compound & system & functional & remark & result \\
\hline
Ta on Ni's site in amorphous Ni55W45 & mean over sites & RPBE on r2SCAN geometries & not checked against measurements; a learned potential made the glass; only 2 sites gave a value; sites were chosen for an easy hop of the host's atom & binding energy with an adjacent nickel vacancy, positive when binding is favorable 0.16 eV \\
Ge on Ni's site in amorphous Ni55W45 & mean over sites & PBEsol on r2SCAN geometries & not checked against measurements; a learned potential made the glass; only 2 sites gave a value; sites were chosen for an easy hop of the host's atom & binding energy with an adjacent nickel vacancy, positive when binding is favorable 0.11 eV; vacancy exchange barrier with a neighboring Ni vacancy 0.92 eV \\